Calculations on H interstitial near the interface between HfO2 and In-terminated InP(001) (1.3 Å into the InP from interface 2, the lower cation-terminated (001) face of InP against HfO2, bonded to 1 O at charge +1, bonded to 1 Hf + 1 In at charge -1) with HSE (remark: one site in one model; one charge is only metastable; its depth differs with its charge; this method missed its lab check) yield a thermodynamic charge-state transition energy (+1/0) from the valence band top of InP of 3.25 eV, a depth of the (+1/0) level below the InP conduction band minimum of -1.93 eV, a thermodynamic transition level ε(+1/0) relative to the valence band maximum of amorphous HfO2 of 4.79 eV, a separation between the amorphous HfO2 conduction-band edge and the +1/0 trap level, EC − Et of 0.77 eV, a thermodynamic charge-state transition energy (+1/-1) from the valence band top of InP of 2.01 eV and a depth of the (+1/-1) level below the InP conduction band minimum of -0.69 eV.